First-principles data

[DFT (LDA)] MgZn2-type Ag2K, (10-10) face, t_film = 9.9 Å (remark: doubtful: it includes the strain energy of another functional's geometry): surface energy σ = 0.63 J m⁻²
[DFT-HSE06] ZnCaGe (No. 194), (11-20) face, t_film = 6.4 Å (remark: doubtful: it includes the strain energy of another functional's geometry): surface energy σ = 1.14 J m⁻²
[PET-OMat-S (machine-learned potential)] AuYCaGe (No. 216), Ge-site Si (SiGe), 1 out of 8: substitution energy = 0.44 eV
[DFT-r2SCAN] In3AlAg4Se8 (No. 5): formation energy per atom = -0.58 eV per atom
[DFT-PBEsol] IrY3O7 (No. 63): formation energy per atom = -2.75 eV per atom
[DFT-r2SCAN] InAu2Mg4 (No. 166), neutral Mg self-interstitial (Mg_i), 28 atoms/cell: average DOS within approximately ±0.4 eV of the Fermi level = 0.292 states/eV per atom
[DFT-PBEsol] SnLa2BaO6 (No. 14), (001) face, t_film = 4.4 Å: E_vac − E_VBM = 3.49 eV
[DFT-HSE06] In2BaTe4 (No. 125), (101) face, t_film = 8.1 Å: surface energy σ = 0.39 J m⁻²
[HSE12s] GaCu4Y5 (No. 123), (110) face, t_film = 7.3 Å: theoretical VBM–CBM gap = 0.00 eV
[DFT-PBEsol] GaAg2Ca4 (No. 166): average DOS within approximately ±0.2 eV of the Fermi level = 0.570 states/eV per atom
[LDA (VWN)] SnSrS2 (No. 31), neutral Sn vacancy (VSn), 32 atoms/cell (remark: doubtful): theoretical largest energy gap near the Fermi level = 0.300 eV
[DFT-r2SCAN] CoAu8 (I4/mmm), (100) surface, 13.0 Å film (remark: not the ground state): work function Φ = 4.86 eV
[MS2] MoW2S5Te (No. 156), S-site As (AsS) (site 2 of 5), 1 out of 20 (remark: doubtful: it includes the strain energy of another functional's geometry): substitution energy = 1.86 eV
[DFT-r2SCAN] Ga4Eu (No. 139): spin polarization ratio near the Fermi energy = 61.69 %, largest single-site spin moment (m_max) = 6.904 μ_B
[GW (G₀W₀@r2SCAN)] Mg3V2O8 (Cmce): theoretical largest energy gap near the Fermi level = 5.963 eV, theoretical ε(lowest unoccupied) − ε(highest occupied) = 5.963 eV [measured: optical gap 3.85 eV (fundamental absorption boundary, optical absorption)]
[N12] Ti2CeO6 (No. 162), neutral F interstitial (F_i), 27 atoms/cell: total magnetization of the cell = 1 μ_B, largest single-site spin moment (m_max) = 0.464 μ_B
[DFT-PBEsol] Zn4SSePo2 (No. 121): theoretical density = 6.430 g/cm3, ⟨dNN⟩ = 2.465 Å, a = 5.890 Å, c-axis lattice parameter = 11.77 Å, Po–neighbour distance averaged over the 4 closest atoms = 2.670 Å
[DFT-r2SCAN] Ni2AgCu5 (Pmm2): formation energy per atom = 0.10 eV per atom
[DFT-r2SCAN] Zn4Rh5Co3B4 (No. 1): average DOS within approximately ±0.4 eV of the Fermi level = 0.510 states/eV per atom, Rh2ZnB–Co2ZnB mixing energy (Cmcm endmembers as reference) = 33.65 meV atom⁻¹
[DFT (LDA)] PtSn2TaSe8 (No. 6), 2D sheet, layer count 1 (remark: doubtful: it includes the strain energy of another functional's geometry): formation energy per atom = -0.37 eV per atom
[MACE-MPA-0 (machine-learned potential)] ZnMn3C2 (No. 194), Mn-site Cr (CrMn) (3-fold site), 1 out of 24: substitution energy = 0.38 eV
[DFT-r2SCAN] Zn2HgSe3 (No. 9), (010) face, t_film = 12.3 Å: E_vac − E_VBM = 5.81 eV
[DFT-PBEsol] AgLaBaS3 (No. 11): polycrystalline shear wave velocity = 2.398 km/s, θD^el = 274.9 K
[PET-MAD-S 1.6 (machine-learned potential)] ZnHgSSe (No. 6): formation energy per atom = -0.56 eV per atom
[PET-MAD-S 1.6 (machine-learned potential)] Sc2AsTe (No. 194), neutral As self-interstitial (As_i), 32-atom cell, μi = μi(pure element): defect formation enthalpy ΔHf = 3.32 eV
[DFT-r2SCAN] CdCu2GeSe3Te (No. 8), Te-site P (PTe), 1 out of 4: a = 8.259 Å, cell parameter along the b axis = 8.210 Å, c-axis lattice parameter = 6.962 Å, average distance from the dopant site to its 4 nearest neighbors = 2.317 Å, ΔV_atom/V_atom = -2.298 %
[BEEF-vdW] ZrSiO4 (zirconium silicate) (No. 141), Zr-site Ni (NiZr), 1 out of 6: total magnetization of the cell = 3.999 μ_B, largest single-site spin moment (m_max) = 1.846 μ_B
[MACE-MPA-0+D3(BJ) (machine-learned potential)] Sn2Hf2S3Se5 (No. 156), Se-site As (AsSe) (site 3 of 5), 1 out of 15: substitution energy = 1.83 eV
[DFT-HSE06] Y5Ge4 (No. 12): theoretical VBM–CBM gap = 0.00 eV
[HSEsol] AgAuMg2, thin (110)-oriented layer, around 9 angstroms thick, outermost silver swapped out for cadmium (remark: doubtful: the k-mesh, or the interpolation on it, may be too coarse): work function Φ = 4.21 eV
[DFT-PBEsol] Ga2InAl3Rb4 (No. 44): atomic volume = 31.3 A^3/atom
[DFT-HSE06] Zn11Yb (No. 141), neutral antisite Yb on the Zn sublattice (YbZn) (site 1 of 3), 24-atom cell, Yb-rich growth conditions (remark: doubtful: it includes the strain energy of another functional's geometry): defect formation enthalpy ΔHf = 0.88 eV